Calculated properties

the reaction SiCl2* → SiCl* + Cl* on Si-terminated TiSi(210) (axes b < c < a) by RPBE//rev-vdW-DF2 -> transition-state energy relative to the adsorbed reactant 0.17 eV, saddle-point energy with respect to the gaseous reactant -1.30 eV